Calculated properties

amorphous Ge0.15Sb0.23Se0.62 by r2SCAN with HSE06's shift (remark: a learned potential made the glass; this method failed a lab check: Tauc gap, between like materials) => computed Tauc gap 1.52 eV
amorphous Ge0.32As0.16Se0.52 by r²SCAN (remark: a learned potential made the glass) => static relative permittivity εr 13.1
amorphous Ge0.24As0.26Sb0.2Te0.3 by r2SCAN+rVV10 (remark: a learned potential made the glass) => mass density ρm 5.495 g/cc, Young's modulus E 29.0 GPa, mean coordination number ⟨r⟩ 3.01, avg. bond length 2.656 angstrom, formation energy relative to the pure elements 0.0766 eV/atom
amorphous boron calcium oxynitride (Ca/(B+Ca) = 0.3, N/(N+O) = 0.49) by r²SCAN (remark: a learned potential made the glass) => static relative permittivity εr 8.83
amorphous Al0.78Ta0.14Zr0.08O1.68 by r2SCAN with HSE06's shift (remark: a learned potential made the glass) => computed Tauc gap 5.18 eV, refractive index at a wavelength of 633 nm 1.811
amorphous Ge32S50Te18 by r2SCAN with HSE06's shift (remark: a learned potential made the glass; this method failed a lab check: Tauc gap, between like materials) => computed Tauc gap 1.30 eV
amorphous Ta45Si35Y15Sc5 oxynitride with 40% N by HSE (remark: a learned potential made the glass) => computed Eg including tail states 3.39 eV
amorphous Zn53Ge30Sn17 oxide by r2SCAN with HSE06's shift (remark: a learned potential made the glass) => refractive index at a wavelength of 633 nm 1.931
amorphous silicon oxynitride (N/(N+O) = 0.68) by r2SCAN with HSE06's shift (remark: a learned potential made the glass) => computed Tauc gap 5.02 eV, refractive index at a wavelength of 633 nm 1.860
amorphous As23Se39S38 by r²SCAN (remark: a learned potential made the glass) => static relative permittivity εr 9.31
amorphous Al0.61La0.27Nb0.12O1.62 by r²SCAN (remark: a learned potential made the glass) => static relative permittivity εr 15.3
amorphous Mg0.59Al0.35Sc0.06O1.2 by r²SCAN (remark: a learned potential made the glass) => computed Eg including tail states 3.57 eV
amorphous Fe60Co28B6Zr6 by r²SCAN (remark: a learned potential made the glass) => mass density ρm 7.790 g/cc, mean coordination number ⟨r⟩ 12.5, avg. bond length 2.578 angstrom, formation energy relative to the pure elements 0.0392 eV/atom
amorphous Si0.72Al0.22Zr0.06O1.89 by r2SCAN with HSE06's shift (remark: a learned potential made the glass) => computed Tauc gap 6.10 eV, refractive index at a wavelength of 633 nm 1.544
amorphous Ge0.63Ti0.37O2 by r2SCAN with HSE06's shift (remark: a learned potential made the glass) => computed Tauc gap 4.76 eV, refractive index at a wavelength of 633 nm 1.837
amorphous Bi0.5Ta0.41Hf0.09O1.95 by r2SCAN with HSE06's shift (remark: a learned potential made the glass) => computed Tauc gap 3.89 eV, refractive index at a wavelength of 633 nm 2.288
amorphous Al0.7Mg0.14B0.08Si0.08O1.47 by r2SCAN+rVV10 (remark: a learned potential made the glass) => mass density ρm 2.965 g/cc, Young's modulus E 121 GPa, mean cationic coordination number ⟨CN⟩ 4.40, avg. bond length 1.802 angstrom, formation energy relative to the pure elements -3.10 eV/atom
amorphous Ge0.42Sb0.26Te0.32 by r2SCAN with HSE06's shift (remark: a learned potential made the glass) => refractive index at a wavelength of 1550 nm 5.361
amorphous La0.41Ti0.29Ta0.21Hf0.09O1.9 by r2SCAN with HSE06's shift (remark: a learned potential made the glass) => computed Tauc gap 4.51 eV, refractive index at a wavelength of 633 nm 2.129
amorphous Mg0.61Al0.39O1.2 by HSE (remark: a learned potential made the glass) => computed Eg including tail states 4.47 eV
amorphous silicon boron calcium oxynitride (B/(Si+B+Ca) = 0.25, Ca/(Si+B+Ca) = 0.21, N/(N+O) = 0.11) by r2SCAN+rVV10 (remark: a learned potential made the glass) => avg. bond length 1.813 angstrom, formation energy relative to the pure elements -2.72 eV/atom
amorphous Ti0.62Pb0.38O1.62 by r2SCAN with HSE06's shift (remark: a learned potential made the glass) => computed Tauc gap 3.59 eV, refractive index at a wavelength of 633 nm 2.373
amorphous silicon-carbon-nitrogen-hydrogen (67 at.% Si, 6 at.% C, 7 at.% N and 20 at.% H, ρ = 2.205 g/cm³) by r2SCAN+rVV10 (remark: a learned potential made the glass) => Young's modulus E 99.2 GPa, mean coordination number ⟨r⟩ 3.89, avg. bond length 2.233 angstrom, formation energy relative to the pure elements 0.0723 eV/atom, scalar pressure 0.82 GPa
amorphous Zn0.69W0.19Ge0.12O1.5 by r2SCAN+rVV10 (remark: a learned potential made the glass) => mass density ρm 5.825 g/cc, Young's modulus E 70.8 GPa, mean cationic coordination number ⟨CN⟩ 4.46, avg. bond length 1.931 angstrom, formation energy relative to the pure elements -1.82 eV/atom